First-principles data

Task: estimate the r2SCAN-D4/SMD//B3LYP-D4 with no outer waters and a literature proton hydration energy result for the aqueous half-reaction [CeF5(H2O)2]⁻ + e⁻ ⇌ [CeF5]²⁻ + 2 H2O (remark: the same calculation in ωB97M-V/SMD missed its lab check; the method's mean absolute error on like measurements is 0.26 V; Ce's f orbital was held fixed, which can move it by several kJ/mol).
Answer: standard reduction potential vs. SHE -0.82 V

Q: What does ωB97M-V/SMD//B3LYP-D4 with no outer waters give for the aqueous half-reaction [MoF2(OH)2(H2O)2] + H⁺ + e⁻ ⇌ [MoF2(OH)(H2O)3] (remark: this method missed its lab check; the method's mean absolute error on like measurements is 0.49 V)?
A: The standard reduction potential vs. SHE is -0.18 V.

Task: estimate the r2SCAN-D4/SMD//B3LYP-D4 with 12 explicit outer waters result for the aqueous half-reaction [CrCl2(H2O)4]⁺ + e⁻ ⇌ [CrCl2(H2O)3] + H2O (remark: the method's mean absolute error on like measurements is 0.30 V).
Answer: standard reduction potential vs. SHE -0.77 V

Task: estimate the ωB97M-V/SMD//B3LYP-D4 with 12 explicit outer waters result for the aqueous half-reaction [RuF(OH)(H2O)4]²⁺ + H⁺ + e⁻ ⇌ [RuF(H2O)5]²⁺ (remark: the method's mean absolute error on like measurements is 0.19 V).
Answer: standard reduction potential vs. SHE 1.43 V

Task: estimate the ωB97M-V/SMD//B3LYP-D4 with 12 explicit outer waters result for the aqueous half-reaction [Ru(C2H3N3)(H2O)5]³⁺ + e⁻ ⇌ [Ru(C2H3N3)(H2O)5]²⁺ (ligand, in any protonation state: 1,2,4-triazole) (remark: the method's mean absolute error on like measurements is 0.19 V).
Answer: standard reduction potential vs. SHE 0.37 V

Task: estimate the r2SCAN-D4/SMD//B3LYP-D4 with 12 explicit outer waters result for the aqueous half-reaction [MoO3F(OH)(H2O)]²⁻ + H⁺ + e⁻ ⇌ [MoOF(OH)4]²⁻ (remark: the method's mean absolute error on like measurements is 0.30 V).
Answer: standard reduction potential vs. SHE -0.31 V

Q: What does r2SCAN-D4/SMD//B3LYP-D4 with no outer waters and a literature proton hydration energy give for the aqueous half-reaction [Ru(NH3)3(H2O)3]³⁺ + e⁻ ⇌ [Ru(NH3)3(H2O)3]²⁺ (remark: the same calculation in ωB97M-V/SMD missed its lab check; the method's mean absolute error on like measurements is 0.26 V)?
A: The standard reduction potential vs. SHE is 0.20 V.

Task: estimate the PBE0-D3(BJ)/SMD//B3LYP-D4 with 12 explicit outer waters result for the aqueous half-reaction [Mn(NH3)(H2O)5]³⁺ + e⁻ ⇌ [Mn(NH3)(H2O)5]²⁺ (remark: the method's mean absolute error on like measurements is 0.19 V).
Answer: standard reduction potential vs. SHE 1.36 V

Task: estimate the LC-ωPBE-D3(BJ)/SMD//B3LYP-D4 with no outer waters and a literature proton hydration energy result for the aqueous half-reaction [CeCl(H2O)7]³⁺ + e⁻ ⇌ [CeCl(H2O)7]²⁺ (remark: the same calculation in ωB97M-V/SMD missed its lab check; the method's mean absolute error on like measurements is 0.44 V).
Answer: standard reduction potential vs. SHE 2.98 V

Task: estimate the ωB97M-V/SMD//B3LYP-D4 with 12 explicit outer waters result for the aqueous half-reaction [CrO3F]⁻ + 2 H2O + 3 H⁺ + 3 e⁻ ⇌ [CrF(OH)3(H2O)2]⁻ (remark: the method's mean absolute error on like measurements is 0.19 V).
Answer: standard reduction potential vs. SHE 1.51 V

Q: What does PBE0-D3(BJ)/SMD//B3LYP-D4 with 12 explicit outer waters give for the aqueous half-reaction [SnCl4(H2O)2] + 2 e⁻ ⇌ [SnCl4]²⁻ + 2 H2O (remark: the method's mean absolute error on like measurements is 0.19 V; a species may have a lower form)?
A: The standard reduction potential vs. SHE is 0.14 V.

Task: estimate the ωB97M-V/SMD//B3LYP-D4 with 12 explicit outer waters result for the aqueous half-reaction [MoO2Cl2(H2O)2] + e⁻ ⇌ [MoOCl2(OH)2(H2O)]⁻ (remark: the method's mean absolute error on like measurements is 0.19 V).
Answer: standard reduction potential vs. SHE 0.44 V

Task: estimate the r2SCAN-D4/SMD//B3LYP-D4 with 12 explicit outer waters result for the aqueous half-reaction [Ir(NH3)3(H2O)3]⁴⁺ + e⁻ ⇌ [Ir(NH3)3(H2O)3]³⁺ (remark: the method's mean absolute error on like measurements is 0.30 V; a ligand is largely a radical, so the oxidation state is only formal).
Answer: standard reduction potential vs. SHE 3.01 V

Q: What does ωB97M-V/C-PCM//B3LYP-D4 with no outer waters give for the aqueous half-reaction [VOCl2(OH)(H2O)2] + H⁺ + e⁻ ⇌ [VOCl2(H2O)3] (remark: the same calculation in ωB97M-V/SMD missed its lab check)?
A: The standard reduction potential vs. SHE is 1.48 V.

Q: What does ωB97M-V/SMD//B3LYP-D4 with 12 explicit outer waters give for the aqueous half-reaction [CoCl(H2O)5]²⁺ + e⁻ ⇌ [CoCl(H2O)5]⁺ (remark: the method's mean absolute error on like measurements is 0.19 V)?
A: The standard reduction potential vs. SHE is 1.88 V.

Q: What does ωB97M-V/SMD//B3LYP-D4 with 12 explicit outer waters plus a DLPNO-CCSD(T) correction found without them give for the aqueous half-reaction [Sn(C6H4O2)(OH)2(H2O)2] + 2 e⁻ ⇌ [Sn(C6H4O2)(OH)2]²⁻ + 2 H2O (ligand, in any protonation state: catecholate) (remark: the method's mean absolute error on like measurements is 0.09 V)?
A: The standard reduction potential vs. SHE is -0.61 V.

Task: estimate the ωB97M-V/C-PCM//B3LYP-D4 with no outer waters result for the aqueous half-reaction [RuO2F(OH)2]⁻ + H2O + 2 H⁺ + 2 e⁻ ⇌ [RuF(OH)4(H2O)]⁻ (remark: the same calculation in ωB97M-V/SMD missed its lab check; a closed shell was kept, though an open one is lower).
Answer: standard reduction potential vs. SHE 1.11 V

Task: estimate the LC-ωPBE-D3(BJ)/SMD//B3LYP-D4 with no outer waters and a literature proton hydration energy result for the aqueous half-reaction [Ru(NH3)5(H2O)]³⁺ + e⁻ ⇌ [Ru(NH3)5(H2O)]²⁺ (remark: the same calculation in ωB97M-V/SMD missed its lab check; the method's mean absolute error on like measurements is 0.44 V).
Answer: standard reduction potential vs. SHE 0.10 V

Q: What does r2SCAN-D4/SMD//B3LYP-D4 with no outer waters give for the aqueous half-reaction [MoO(OH)(H2O)4]²⁺ + H⁺ + e⁻ ⇌ [MoO(H2O)5]²⁺ (remark: the same calculation in ωB97M-V/SMD missed its lab check; the method's mean absolute error on like measurements is 0.26 V)?
A: The standard reduction potential vs. SHE is -0.25 V.

Task: estimate the ωB97M-V/SMD//B3LYP-D4 with no outer waters result for the aqueous half-reaction [MoO2(H2O)4]²⁺ + H⁺ + e⁻ ⇌ [MoO(OH)(H2O)4]²⁺ (remark: this method missed its lab check; the method's mean absolute error on like measurements is 0.49 V).
Answer: standard reduction potential vs. SHE 0.69 V

Q: What does ωB97M-V/C-PCM//B3LYP-D4 with no outer waters and a literature proton hydration energy give for the aqueous half-reaction [Cu(C3H3NS)(H2O)5]²⁺ + e⁻ ⇌ [Cu(C3H3NS)(H2O)3]⁺ + 2 H2O (ligand, in any protonation state: thiazole) (remark: the same calculation in ωB97M-V/SMD missed its lab check)?
A: The standard reduction potential vs. SHE is 0.85 V.

Task: estimate the PBE0-D3(BJ)/SMD//B3LYP-D4 with 12 explicit outer waters result for the aqueous half-reaction [TiCl(H2O)5]³⁺ + e⁻ ⇌ [TiCl(H2O)5]²⁺ (remark: the method's mean absolute error on like measurements is 0.19 V).
Answer: standard reduction potential vs. SHE 0.58 V

Task: estimate the ωB97M-V/SMD//B3LYP-D4 with no outer waters and a literature proton hydration energy result for the aqueous half-reaction [WO(OH)2(H2O)3]⁺ + e⁻ ⇌ [W(OH)4(H2O)2] (remark: this method missed its lab check; the method's mean absolute error on like measurements is 0.49 V).
Answer: standard reduction potential vs. SHE -0.71 V

Q: What does r2SCAN-D4/SMD//B3LYP-D4 with no outer waters give for the aqueous half-reaction [Te(OH)6] + 2 H⁺ + 2 e⁻ ⇌ [TeO(OH)2(H2O)] + 2 H2O (remark: the same calculation in ωB97M-V/SMD missed its lab check; the method's mean absolute error on like measurements is 0.26 V)?
A: The standard reduction potential vs. SHE is 0.85 V.

Task: estimate the ωB97M-V/C-PCM//B3LYP-D4 with no outer waters result for the aqueous half-reaction [VO(OH)2(H2O)2] + H2O + H⁺ + e⁻ ⇌ [V(OH)3(H2O)3] (remark: the same calculation in ωB97M-V/SMD missed its lab check).
Answer: standard reduction potential vs. SHE 0.21 V

Q: What does LC-ωPBE-D3(BJ)/SMD//B3LYP-D4 with no outer waters and a literature proton hydration energy give for the cathodic half-reaction converting [Ru(C3H2O4)(H2O)4]⁺ to neutral [Ru(C3H2O4)(H2O)4] in aqueous media (ligand, in any protonation state: malonate) (remark: the same calculation in ωB97M-V/SMD missed its lab check; the method's mean absolute error on like measurements is 0.44 V)?
A: The standard reduction potential vs. SHE is 0.14 V.

Task: estimate the r2SCAN-D4/SMD//B3LYP-D4 with no outer waters and a literature proton hydration energy result for the aqueous half-reaction [WO3(OH)]⁻ + 2 H2O + e⁻ ⇌ [WO(OH)5]²⁻ (remark: the same calculation in ωB97M-V/SMD missed its lab check; the method's mean absolute error on like measurements is 0.26 V).
Answer: standard reduction potential vs. SHE -2.04 V

Q: What does ωB97M-V/SMD//B3LYP-D4 with 12 explicit outer waters give for the aqueous half-reaction [VO(H2O)5]²⁺ + H⁺ + e⁻ ⇌ [V(OH)(H2O)5]²⁺ (remark: the method's mean absolute error on like measurements is 0.19 V; a structure keeps a stray imaginary mode)?
A: The standard reduction potential vs. SHE is 0.66 V.

Task: estimate the PBE0-D3(BJ)/SMD//B3LYP-D4 with no outer waters and a literature proton hydration energy result for the cathodic half-reaction converting [Ru(C2O4)(H2O)4]⁺ to neutral [Ru(C2O4)(H2O)4] in aqueous media (ligand, in any protonation state: oxalate) (remark: the same calculation in ωB97M-V/SMD missed its lab check; the method's mean absolute error on like measurements is 0.38 V).
Answer: standard reduction potential vs. SHE 0.12 V

Q: What does r2SCAN-D4/SMD//B3LYP-D4 with 12 explicit outer waters give for the aqueous half-reaction [Cu(NCS)(H2O)5]⁺ + e⁻ ⇌ [Cu(NCS)(H2O)3] + 2 H2O (ligand, in any protonation state: thiocyanate) (remark: the method's mean absolute error on like measurements is 0.30 V)?
A: The standard reduction potential vs. SHE is 0.33 V.

Q: What does PBE0-D3(BJ)/SMD//B3LYP-D4 with 12 explicit outer waters give for the aqueous half-reaction [MoOF3(H2O)2] + e⁻ ⇌ [MoF3(OH)2(H2O)]⁻ (remark: the method's mean absolute error on like measurements is 0.19 V)?
A: The standard reduction potential vs. SHE is -0.55 V.

Task: estimate the r2SCAN-D4/SMD//B3LYP-D4 with no outer waters result for the aqueous half-reaction [SnCl2(OH)4]²⁻ + 2 H⁺ + 2 e⁻ ⇌ [SnCl2(OH)2]²⁻ + 2 H2O (remark: the same calculation in ωB97M-V/SMD missed its lab check; the method's mean absolute error on like measurements is 0.26 V).
Answer: standard reduction potential vs. SHE 0.07 V